With r2SCAN+rVV10, we obtain for a polar o-phase (Pca21) Hf₀.₅Zr₀.₅O₂ (111) film with 5 layers of metal ions and vacuum on both sides (polar axis c, Hf and Zr in alternate planes, with 2 H2O taken up on each face per 45 Å² cell) (remark: not checked against measurements) a mid-film polar off-centering as a proportion of bulk, measured along the bulk off-centering direction of 78 %, a mid-film cation–anion polar displacement (in-plane magnitude) of 0.226 Å and a polar displacement of cations relative to anions at the film center, toward the positive surface of 0.069 Å.